PBEsol+DMFT gives Mg2NiTe3 (space group P6_322) (remark: not the ground state) a calculated bandgap energy of 0.00 eV.